According to r²SCAN, monoclinic RhLa₃C₄ (space group C2/m) has a bandwidth of hyperbolic dispersion of 0.00 eV and a mean interband ε″ (800–2500 nm) of 36. At the r²SCAN level, Ba3Cu4Al2 (space group C2/m) shows a bandwidth of hyperbolic dispersion of 0.00 eV and a mean interband ε″ (800–2500 nm) of 33. According to r²SCAN+rVV10, Y5AsSe5 (space group C2/m) has a bandwidth of hyperbolic dispersion of 0.00 eV and a mean interband ε″ (800–2500 nm) of 4.3. At the r²SCAN+rVV10 level, monoclinic Bi₂La₄TeSe (space group P2/m) shows a bandwidth of hyperbolic dispersion of 0.00 eV and a mean interband ε″ (800–2500 nm) of 3.2.